Crystal, Space group, Theory, Raman shift of the strongest line [cm⁻¹], Percent area of the most intense Raman band, Raman efficiency dS/dΩ of the most intense line [×10⁻⁹ per cm per sr], Total Raman efficiency S_tot [×10⁻⁹ per cm per sr], Tr(ε∞)/3
La2Be2GeO7, P-421m, DFT-r2SCAN, 802, 28, 66, 240, 3.66
Ca2 O7 Sb2, "Imma, orthorhombic", DFT-r2SCAN, 624, 44, 160, 370, 3.65